First-principles data

## 4H-SiC, indium replacing carbon, 4H phase, 1×10²⁰ defects/cm³ on C h sites, +2 charge state, spin moment 3 μ_B each, excluding scattering by free carriers
r2SCAN + T-matrix and Boltzmann transport results
remark: this method missed its lab check on dopants that give free carriers; the defect's scattering is probably a little low; leaves out scattering by the defect's spin or reorientation
avg. phonon-defect scattering rate (ΔIFC only, f = 2 THz): 0.33 ns⁻¹
avg. phonon-defect scattering rate (ΔIFC only, f = 3 THz): 1.8 ns⁻¹
avg. phonon-defect scattering rate (ΔIFC only, f = 4 THz): 7.0 ns⁻¹
avg. phonon-defect scattering rate (ΔIFC only, f = 6 THz): 280 ns⁻¹
avg. phonon-defect scattering rate (ΔIFC only, f = 8 THz): 150 ns⁻¹
avg. phonon-defect scattering rate (ΔIFC only, f = 12 THz): 120 ns⁻¹